[r2SCAN] KCuPaS4 (space group P2_1/m, No. 11): reflectivity (450 nm) = 27 %, reflectivity (550 nm) = 39 %, reflectivity (633 nm) = 37 %, reflectivity (650 nm) = 36 %
[r2SCAN] Tm2Au2In (space group P4/mbm): reflectivity (450 nm) = 45 %, reflectivity (550 nm) = 55 %, reflectivity (633 nm) = 69 %, reflectivity (650 nm) = 69 %
[r2SCAN] TaCoIr (space group P6_3/mmc, No. 194): reflectivity (450 nm) = 53 %, reflectivity (550 nm) = 52 %, reflectivity (633 nm) = 57 %, reflectivity (650 nm) = 57 %
[r2SCAN] ScNiSb (space group P6_3/mmc, No. 194): reflectivity (450 nm) = 41 %, reflectivity (550 nm) = 45 %, reflectivity (633 nm) = 46 %, reflectivity (650 nm) = 46 %